First-principles data

r²SCAN+rVV10 gives HfPbRb2Te4 (P2/m) a valence-band separation E_v1 − E_v2 of 0.21 eV. r²SCAN+rVV10 predicts that PbCs2ICl3 (I4mm) has a valence-band separation E_v1 − E_v2 of 0.87 eV. DFT-r2SCAN predicts that Na2LiBe2H7 (P-421m) has a valence-band separation E_v1 − E_v2 of 0.00 eV. r²SCAN+rVV10 predicts that C12H12AgK5N2O22S4 (P-1) has a valence-band separation E_v1 − E_v2 of 0.00 eV.